Computed values

Crystal; Case; Method; Remark; Result
monoclinic hafnium dioxide; Mg-vacancy pair (Mg_Hf–v_O), O site, CN = 3 (Hf), d_avg = 2.08 Å, M = 0 μB (q = +2), 1 μB (q = +1); r2SCAN; "one charge is never the lowest (negative U); the host also self-traps holes; such energies were too low in their lab check"; vertical valence-band-to-defect transition energy, initial charge +2 3.97 eV
OH-terminated α-cristobalite SiO2(101) with 4.9 single Si-OH groups per nm²; band of the scissor of NH2 bonded to Hf (one mode per cell) at the reacting site after the step O-HfI3* + NH3 → O-HfI2(NH2)* + HI (earlier: HfI4 binds at O-H and loses I as HI), 1.6 nm² supercell; rev-vdW-DF2; "not checked against measurements; the product may have lower forms"; absolute IR intensity A per cell (E-field perpendicular to the surface) 6.5 km/mol